Simulation summary

According to r²SCAN+rVV10 on rescaled PBEsol geometries, cubic TiN(221) surface in No. 225 (unreconstructed, vicinal to Ti-ended (111), second lowest-energy edge termination in PBEsol at midway chemical potentials, whose least coordinated atom is Ti with 2 neighbours, with 0.33 fewer N atoms per period than the crystal and its terraces would have) (remark: not checked against measurements; run without spin, though a magnetic state lies lower) has a vacuum work function of 4.1 eV. Experiment gives TiN (Fm-3m) a work function of 4.5 eV (approximate value).